Crystal; Space group; System; Functional; Remark; Result
ordered Sn0.25Ge0.5Si0.25; I-42d; (114) face; r2SCAN meta-GGA; may be polar; surface energy σ 1.05 J m⁻²
CoNi4Be8; P2/m; -; r2SCAN meta-GGA; -; "crystallographic density Dx 5.48 g cm⁻³; formation energy with respect to competing phases 49 meV atom⁻¹; cohesive energy of the solid 4.45 eV/atom; DOS at EF 0.32 per eV per atom"
BiInS2; P63/mmc; -; optB86b-vdW; -; net magnetization 0.00 Bohr magnetons per atom
CaLa3Al6Th4Si6O10; R3m; -; r2SCAN meta-GGA; -; average volume per atom 18.1 Å³/atom
BaPt2B2; I4/mmm; -; GGA-PBEsol; -; net magnetization 0.00 Bohr magnetons per atom
LiGaO2; P4_12_12; -; HSE06 hybrid DFT; -; net magnetization 0.00 Bohr magnetons per atom
Li4Ta4Co4NiGe5; I-4; -; r2SCAN meta-GGA; -; ΔHf -0.38 eV/atom
KUS3; Pnma; -; r2SCAN meta-GGA; -; frequency of the lowest-lying optic mode at the zone centre 47 cm^-1